First-principles data

| formula | space group | case | experimental value | method | remark | result |
|---|---|---|---|---|---|---|
| tetragonal Zn₂Cd₃S₃Te₂ | #119 | - | - | DFT-r2SCAN | - | a-axis lattice constant 4.214 Å; cell parameter along the c axis 29.88 Å |
| monoclinic Al₃InB₄As₈ | #8 | - | - | DFT-r2SCAN | - | a-axis lattice constant 6.461 Å; length of lattice vector b 3.730 Å; cell parameter along the c axis 25.13 Å |
| tetragonal FeMoTi₂ | #123 | - | - | DFT-PBEsol | - | a-axis lattice constant 3.006 Å; cell parameter along the c axis 6.150 Å; mass per unit volume 7.395 g cm⁻³; average nearest-neighbor distance ⟨dNN⟩ 2.598 Å; minimum interatomic distance 2.572 Å |
| hexagonal Cu₃Co₁₁ | #187 | - | - | DFT-r2SCAN | - | a-axis lattice constant 2.473 Å; cell parameter along the c axis 28.75 Å |
| monoclinic VAgK₂S₄ | #15 | - | - | DFT-HSE06 | - | a-axis lattice constant 5.842 Å; length of lattice vector b 7.205 Å; cell parameter along the c axis 11.62 Å |
| tetragonal Ta₂NiO₆ | #136 | substitutional Si on the Ni site (Si_Ni), 1 in every 4 substituted | - | DFT-r2SCAN | - | a-axis lattice constant 4.669 Å; cell parameter along the c axis 9.099 Å; ⟨d⟩ from the doped site to its 6 NNs 1.847 Å; per-atom volume change ΔV/V0 -2.335 % |
| rhombohedral TaBiBa₂O₆ | #148 | substitutional Be on the Bi site (Be_Bi), 1 in every 4 substituted | - | DFT-r2SCAN | - | a-axis lattice constant 5.979 Å; cell parameter along the c axis 14.83 Å; ⟨d⟩ from the doped site to its 6 NNs 2.343 Å; per-atom volume change ΔV/V0 -2.993 % |
| tetragonal AuSrBa₂ | #123 | substitutional La on the Ba site (La_Ba), 1 in every 16 substituted | - | DFT-r2SCAN | - | a-axis lattice constant 4.072 Å; cell parameter along the c axis 10.85 Å; ⟨d⟩ from the doped site to its 5 NNs 3.256 Å; per-atom volume change ΔV/V0 -1.297 % |
| chalcopyrite SnZnAs₂ | - | substitutional Mn on the Zn site (Mn_Zn), 1 in every 8 substituted | - | DFT-r2SCAN | - | a-axis lattice constant 5.884 Å; cell parameter along the c axis 11.76 Å; ⟨d⟩ from the doped site to its 4 NNs 2.519 Å; per-atom volume change ΔV/V0 0.622 % |
| D022 InPd₃ | - | substitutional Cu on the In site (Cu_In), 1 in every 8 substituted | - | DFT-r2SCAN | - | a-axis lattice constant 4.075 Å; cell parameter along the c axis 7.594 Å; ⟨d⟩ from the doped site to its 12 NNs 2.771 Å; per-atom volume change ΔV/V0 -1.350 % |
| wolframite WNiO₄ | - | substitutional Gd on the W site (Gd_W), 1 in every 4 substituted | - | DFT-PBEsol | not the ground state; doubtful | a-axis lattice constant 4.531 Å; length of lattice vector b 5.494 Å; cell parameter along the c axis 5.081 Å; ⟨d⟩ from the doped site to its 6 NNs 2.250 Å; per-atom volume change ΔV/V0 1.321 % |
| Sc3Co8Cu | Cm | - | - | DFT-r2SCAN | - | a-axis lattice constant 8.363 Å; length of lattice vector b 4.835 Å; cell parameter along the c axis 8.323 Å |
| monoclinic Cd₆SSe₂Te₃ | #8 | - | - | DFT-r2SCAN | - | a-axis lattice constant 16.50 Å; length of lattice vector b 4.462 Å; cell parameter along the c axis 10.60 Å |
| tetragonal ordered Ge₀.₃Si₀.₇ | #119 | - | - | DFT-r2SCAN | - | a-axis lattice constant 3.894 Å; cell parameter along the c axis 27.55 Å |
| Zr2Ti2NbN5 | R-3m | - | - | DFT-r2SCAN | - | a-axis lattice constant 3.120 Å; cell parameter along the c axis 38.37 Å |
| Y6FeIn2 | P-62m | - | - | DFT-PBEsol | - | a-axis lattice constant 8.481 Å; cell parameter along the c axis 3.779 Å |
| GaLiSi₂O₆ clinopyroxene | #15 | substitutional Ge on the Si site (Ge_Si), 1 in every 8 substituted | - | DFT-HSE06 | - | a-axis lattice constant 9.637 Å; length of lattice vector b 8.645 Å; cell parameter along the c axis 5.305 Å; ⟨d⟩ from the doped site to its 4 NNs 1.733 Å; per-atom volume change ΔV/V0 1.238 % |
| tetragonal Ir₂WV | #123 | - | - | DFT-r2SCAN | - | a-axis lattice constant 3.875 Å; cell parameter along the c axis 3.805 Å |
| 1T-CoSe₂ | - | - | CoSe2 (Pa-3): density 7.1618 g/cm³ (300 K) | r²SCAN+rVV10 | - | a-axis lattice constant 3.449 Å; cell parameter along the c axis 5.174 Å; mass per unit volume 6.756 g cm⁻³; average nearest-neighbor distance ⟨dNN⟩ 2.354 Å; average spacing between neighboring layers 5.174 Å |
| Sc8B15C | P-6m2 | - | - | DFT-r2SCAN | - | a-axis lattice constant 6.232 Å; cell parameter along the c axis 7.061 Å |
| orthorhombic IrNi₃La₂Ge₄ | #35 | - | - | DFT-r2SCAN | - | a-axis lattice constant 5.998 Å; length of lattice vector b 6.031 Å; cell parameter along the c axis 9.736 Å |
| wurtzite CdTe | P63mc | - | a = 4.57, c = 7.47 Å (wurtzite, 298 K) | DFT-r2SCAN | - | a-axis lattice constant 4.636 Å; cell parameter along the c axis 7.602 Å |
| tetragonal NiRb₂F₅ | #123 | substitutional Ba on the Rb site (Ba_Rb), 1 in every 8 substituted | - | DFT-r2SCAN | - | a-axis lattice constant 5.955 Å; cell parameter along the c axis 4.003 Å; ⟨d⟩ from the doped site to its 10 NNs 2.793 Å; per-atom volume change ΔV/V0 -1.477 % |
| orthorhombic TaY₃O₇ | #63 | substitutional Sr on the Y site (Sr_Y) (8-fold site), 1 in every 12 substituted | - | DFT-r2SCAN | - | a-axis lattice constant 7.442 Å; length of lattice vector b 10.52 Å; cell parameter along the c axis 7.498 Å; ⟨d⟩ from the doped site to its 8 NNs 2.603 Å; per-atom volume change ΔV/V0 1.251 % |